r2SCAN with HSE06's shift run on amorphous Zn-doped Ta2O5 (23 cation % Zn) (remark: a learned potential made the glass) finished: calculated Tauc gap = 4.65 eV, refractive index at a wavelength of 633 nm = 2.086
DFT-r2SCAN run on a-In-Ga-Sn-W-O (cation ratio In:Ga:Sn:W = 70:13:12:5) (remark: a learned potential made the glass) finished: low-frequency dielectric constant = 16.0
r2SCAN with HSE06's shift run on amorphous silicon-selenium-sulfur (25 at.% Si, 61 at.% Se and 14 at.% S) (remark: a learned potential made the glass) finished: refractive index at a wavelength of 1550 nm = 2.103
DFT-r2SCAN run on amorphous Hf89La11 oxide (remark: a learned potential made the glass) finished: low-frequency dielectric constant = 19.8
r2SCAN+rVV10 run on a-Si-Na-P-Ba-O (cation ratio Si:Na:P:Ba = 50:23:21:6) (remark: a learned potential made the glass) finished: density ρ = 2.600 g/cc, Young's modulus (Y) = 44.2 GPa, cation coordination number (mean) = 4.40, avg. bond length = 1.915 Å, ΔEf = -2.77 eV atom⁻¹
r2SCAN with HSE06's shift run on a-Zr-Ta-O (cation ratio Zr:Ta = 58:42) (remark: a learned potential made the glass) finished: calculated Tauc gap = 4.83 eV, refractive index at a wavelength of 633 nm = 2.174
DFT-r2SCAN run on amorphous Ti61Zr31Ta8 oxide (remark: a learned potential made the glass) finished: low-frequency dielectric constant = 27.6
r2SCAN with HSE06's shift run on a-Si28.5Ca6.7Y4.4O40.5N19.9 (remark: a learned potential made the glass) finished: calculated Tauc gap = 5.16 eV, refractive index at a wavelength of 633 nm = 1.750
DFT-r2SCAN run on amorphous Lu50La39Al11 oxide (remark: a learned potential made the glass) finished: low-frequency dielectric constant = 19.0
r2SCAN+rVV10 run on a-Al23.2La8.9Hf8.5O47.5N11.9 (remark: a learned potential made the glass) finished: density ρ = 5.542 g/cc, Young's modulus (Y) = 130 GPa, cation coordination number (mean) = 5.17, avg. bond length = 2.091 Å, ΔEf = -3.02 eV atom⁻¹
DFT-r2SCAN run on amorphous Si78Ca22 oxynitride with 25% N (remark: a learned potential made the glass) finished: low-frequency dielectric constant = 7.58
r2SCAN with HSE06's shift run on a-SiN1.222 (density 3.016 g/cm³) (remark: a learned potential made the glass; this method failed a lab check: refractive index) finished: refractive index at a wavelength of 633 nm = 2.239
r2SCAN with HSE06's shift run on amorphous Al44Zr25Mg22Hf9 oxide (remark: a learned potential made the glass) finished: calculated Tauc gap = 5.44 eV, refractive index at a wavelength of 633 nm = 1.878
r2SCAN+rVV10 run on amorphous antimony-selenium (21 at.% Sb and 79 at.% Se) (remark: a learned potential made the glass) finished: average CN = 2.27, ΔEf = -0.0344 eV atom⁻¹
DFT-r2SCAN run on a-Sc-Al-Hf-O (cation ratio Sc:Al:Hf = 36:35:29) (remark: a learned potential made the glass) finished: low-frequency dielectric constant = 16.2
DFT-r2SCAN run on amorphous Ta56Ti25Zr19 oxide (remark: a learned potential made the glass) finished: low-frequency dielectric constant = 21.7
DFT-r2SCAN run on a-Hf-Ta-Y-O (cation ratio Hf:Ta:Y = 39:31:30) (remark: a learned potential made the glass) finished: low-frequency dielectric constant = 19.1
r2SCAN+rVV10 run on amorphous C58Si42 at 2.342 g/cm³ (remark: a learned potential made the glass) finished: avg. bond length = 1.869 Å, ΔEf = 0.426 eV atom⁻¹, pressure (p) = -7.9 GPa
DFT-r2SCAN run on amorphous Ca-doped SiO2 (22 cation % Ca) (remark: a learned potential made the glass) finished: low-frequency dielectric constant = 5.65
r2SCAN+rVV10 run on amorphous B47Al33Si20 oxynitride with 45% N (remark: a learned potential made the glass) finished: density ρ = 2.500 g/cc, Young's modulus (Y) = 119 GPa, cation coordination number (mean) = 3.58, avg. bond length = 1.639 Å, ΔEf = -1.96 eV atom⁻¹
r2SCAN with HSE06's shift run on amorphous Sn42Zn32In26 oxide (remark: a learned potential made the glass) finished: refractive index at a wavelength of 633 nm = 2.085
r2SCAN+rVV10 run on amorphous Ge29S64Te7 (remark: a learned potential made the glass) finished: density ρ = 2.912 g/cc, Young's modulus (Y) = 15.5 GPa, average CN = 2.58, avg. bond length = 2.258 Å, ΔEf = -0.235 eV atom⁻¹
r2SCAN with HSE06's shift run on amorphous germanium-arsenic-tellurium-selenium (5 at.% Ge, 13 at.% As, 56 at.% Te and 26 at.% Se) (remark: a learned potential made the glass) finished: refractive index at a wavelength of 1550 nm = 4.245
r2SCAN+rVV10 run on a-Si-B-Ge-O (cation ratio Si:B:Ge = 72:23:5) (remark: a learned potential made the glass) finished: density ρ = 2.267 g/cc, Young's modulus (Y) = 54.2 GPa, cation coordination number (mean) = 3.77, avg. bond length = 1.581 Å, ΔEf = -2.82 eV atom⁻¹